First-principles data

Within r2SCAN meta-GGA, missing O atom near the interface of amorphous SiO2 with amorphous InGaZnO4, atomistic model 2 (distance from interface 1 into the amorphous InGaZnO4: 2.3 Å) (remark: one site in one model; one charge is only metastable; the glass itself may hold the carrier; the defect moves or rebonds away from this site; includes a wider rearrangement of the stack; an unsure charge correction; a lower structure may be missing; the same calculation in HSE06 missed its lab check) is found to have a transition level above valence band of amorphous InGaZnO4 (+2/0) of 2.34 eV.
W_Ga + H near the interface of amorphous Al2O3 on amorphous InGaZnO4 (distance from interface 1 into the amorphous InGaZnO4: 0.5 Å) was studied in HSE06 hybrid DFT (remark: one site in one model; one charge is only metastable; the glass itself may hold the carrier; the passivant doesn't stay bonded at the defect; includes a wider rearrangement of the stack; this method missed its lab check), where its transition level above valence band of amorphous InGaZnO4 (+4/+2) equals 3.01 eV.